Computed values

rev-vdW-DF2 run on the reaction CCHCO* → CHC* + CO* on Ru(0001) (remark: this method missed its lab check) finished: activation barrier from the adsorbed reactant = 0.91 eV